Ir₃CoZr₄Sb₄ (space group P4̄3m) was studied in MACE-MPA-0 (machine-learned potential), where its aggregate compressional wave velocity V_P equals 5.016 km/s, its polycrystalline shear wave velocity equals 2.597 km/s and its Θ_D (elastic) equals 315.7 K.
CoVO3F2 (space group Cmcm) was studied in r2SCAN meta-GGA, where its magnetization M equals 0.57 μB per atom.
Within DFT-LDA, B2 PdLi is found to have an E_f of -0.41 eV/atom.
Zn₃SiS (space group P3m1) was studied in r2SCAN meta-GGA, where its density of states within about 0.2 eV of the Fermi energy equals 0.145 states/eV per atom.